DFT results

An In atom (bonded to 5 O; 3.41 Å from the defect) at an O vacancy (charge +2; the missing O was bonded to 2 In and 1 Ga; nearest metals Ga at 2.2 Å, In at 2.5 Å, In at 2.6 Å, Ga at 3.1 Å and In at 3.4 Å) in amorphous 1:4:1 indium-gallium-zinc oxide was studied in r2SCAN (remark: such values missed their lab check, which had only other elements; a learned potential made the glass; the sign means little, as η is near 1), where its ¹¹⁵In quadrupolar coupling constant C_Q equals -165 MHz and its EFG asymmetry parameter η equals 0.90.

Within HSE06-D3(BJ)//r²SCAN+rVV10, the etch step (*Si)GeH3 + HF(g) → *SiH + GeH3F(g) (HF breaking the last Ge-Si back bond) on Si(111) with one H on each top Si atom (lateral cell area of 1.15 nm²) (remark: not checked against measurements) is found to have an energy of adsorption before the reaction step (negative if bound) of -0.15 eV, an overall reaction energy, separated reactants to separated products of 0.21 eV, an energy of the adsorbed product state with respect to the separated reactants of 0.02 eV and an energy change on desorption of the gaseous product of 0.19 eV.

The Ru_Cu + O_i defect complex in cubic Cu in Fm-3m (supercell of 108 sites, pair distance 2.00 Å, 4 shared host neighbours, O with 5 neighbouring Cu) was studied in RPBE on rescaled r²SCAN geometries (remark: not checked against measurements), where its binding energy (positive for attraction) equals 0.031 eV.

A Li(Zr) center in orthorhombic ZrO₂ in Pca2₁ was studied in HSE06 (remark: the host's gap may be too narrow), where its ε(-/3-) − Ev equals 1.73 eV and its Ec − ε(-/3-) equals 3.80 eV.

Al2Ti in Cmmm (0.2 at.% excess Ti, with the a axis shorter than b) was studied in r²SCAN + dilute-defect thermodynamics (remark: this method missed its lab check on diffusion in compounds; a lower path may exist; uses lower magnetic states in which it wasn't relaxed), where its effective activation energy for divacancy-mediated diffusion along the a axis at 300 °C (formation + migration) equals 5.01 eV and its apparent activation energy of a-axis diffusion by the Ti interstitial mechanism at 300 °C, including defect formation and migration equals 4.71 eV.

Within harmonic transition-state theory on r²SCAN+rVV10//rev-vdW-DF2, the surface reaction Al(CH₃)₂* + TiCl₄* ⟶ Al(CH₃)₂Cl* + TiCl₃* on the Al-terminated Al₃Ti(110) slab (remark: the same calculation in rev-vdW-DF2 missed its lab check on barriers; an adsorbate has partly split; may include the slab's own magnetism; further bonds break past the saddle) is found to have a 300 °C reverse rate constant per site at unit coverages, log10(k/s⁻¹) of 11.0.

the CHF₂CF₂⁺ + CF₃ + 2e⁻ channel in electron ionization of gas-phase CF₃CF₂CHF₂ (parent molecule: 1,1,1,2,2,3,3-heptafluoropropane) was studied in ωB97M-V//ωB97X-D3(BJ), where its thermodynamic energy threshold E_thr at 0 K equals 12.84 eV.

The reaction Mo(MeCp)(CO)2(NO) → Mo(MeCp)(CO)(NO)* + CO (Mo(MeCp)(CO)2(NO) = dicarbonyl(methylcyclopentadienyl)(nitrosyl)molybdenum) on amorphous Al₂O₃ surface bearing 7.2 OH groups per nm² (1.11 nm² surface unit cell, gas-phase pressure of 10 Pa) was studied in transition-state theory on rev-vdW-DF2//r²SCAN+rVV10 (remark: not checked against measurements; one patch of a glass that a learned potential made; the slab has a lower form), where its −kB d ln k_des/d(1/T) of the gaseous product at 250 °C equals 0.10 eV and its decadic logarithm of the rate constant for release of the gaseous product from the surface in s⁻¹ at 250 °C equals 12.9.

HfCp(NMe2)3 adsorbed on bare CoSi2(111), ending in a Si-Co-Si trilayer (molecular adsorption, coverage 0.91 nm⁻²) was studied in r²SCAN+rVV10, where its substrate deformation energy E_def,sub equals 0.28 eV, its energy cost of distorting the adsorbate from its free geometry to its adsorbed geometry equals 3.87 eV, its ΔE_int of the deformed adsorbate and slab equals -6.37 eV and its adsorption energy contribution from nonlocal vdW correlation equals -1.27 eV.

Within r2SCAN, an O atom (bonded to 2 Ga and 1 Zn; to 1 In, 2 Ga and 1 Zn without the defect; 2.52 Å from the defect) at an O vacancy (charge 0; the missing O was bonded to 3 Ga; nearest metals Ga at 1.7 Å, Ga at 1.9 Å, Ga at 2.4 Å, Ga at 2.8 Å and Zn at 3.3 Å) in amorphous InGaZnO4 (cooled at 3 K/ps) (remark: such values missed their lab check; a learned potential made the glass) is found to have an electric quadrupole coupling constant C_Q of the O-17 nucleus of 4.26 MHz and an EFG asymmetry parameter η of 0.58.

a single gas-phase pair of neutral V and Te atoms (unrestricted formalism, lowest electronic state obtained) was studied in scalar-relativistic r²SCAN, where its excess of α over β electrons at an interatomic distance of 0.35 Å equals 1, its excess of α over β electrons at an interatomic distance of 0.4 Å equals 1, its excess of α over β electrons at an interatomic distance of 0.45 Å equals 1, its excess of α over β electrons at an interatomic distance of 0.5 Å equals 1, its excess of α over β electrons at an interatomic distance of 0.6 Å equals 1 and its excess of α over β electrons at an interatomic distance of 0.7 Å equals 1.

An In atom (bonded to 5 O; 2.84 Å from the defect) at an O vacancy (charge +2; the missing O was bonded to 1 In, 1 Ga and 1 Zn; nearest metals In at 2.8 Å, Zn at 2.9 Å, Ga at 3.1 Å, In at 3.3 Å and Ga at 3.5 Å) in amorphous 2:3:1 indium-gallium-zinc oxide was studied in LAK on r²SCAN geometries (remark: such values missed their lab check, which had only other elements; a learned potential made the glass; includes a lasting rearrangement of the glass), where its ¹¹⁵In quadrupolar coupling constant C_Q equals 458 MHz.

Within r²SCAN+rVV10, a C atom (in C5MoO5; bonded to O and Mo; C-O 1.15 Å, C-Mo 2.04 Å; one of 4 alike) of the adsorbed product of the step Mo(CO)6 → Mo(CO)5* + CO on β-Si₃N₄(0001) termination carrying 6.0 NH₂ + 6.0 NH per nm² (surface concentration Γ = 0.67 nm⁻²) (remark: the product may have lower forms) is found to have a z coordinate relative to the highest non-hydrogen atom of the slab without adsorbate of 2.4 Å.

A C atom (in C3H7Cl2Si; bonded to 2 H and 2 C) of reacted Si(nPr)Cl3 (split into C3H7Cl2Si (on Ti) and Cl (on Ti)) on pristine TiN(100) (surface concentration Γ = 0.86 nm⁻²) was studied in r²SCAN ΔSCF on r²SCAN+rVV10 geometries (remark: not checked against measurements; other products may be lower), where its initial-state part of the C 1s shift (relative to C bonded to 2 H and 2 C in gaseous Si(nPr)Cl3, after adding the adsorbate-free surface's work function) equals -1.21 eV.

Within r²SCAN+rVV10, wurtzite GaN alloyed with Be and Hf at 12.5% and 12.5% of the cation sites, respectively (stress-free, Ga₃₆Be₆Hf₆N₄₈ SQS supercell, one configuration, monodomain) (remark: not checked against measurements) is found to have a piezoelectric constant e33 of 1.77 C/m², a piezoelectric constant e31 of -0.58 C/m², a piezoelectric constant e15 of -0.23 C/m² and a thin-film piezoelectric stress constant e31,f (clamped) of -1.30 C/m².

Within scalar-relativistic r²SCAN, an isolated pair of neutral O and La atoms (lowest electronic state found, spin-unrestricted) (remark: the basis may hold a barely bound electron too tightly) is found to have an excess of α over β electrons at an interatomic distance of 0.35 Å of 1.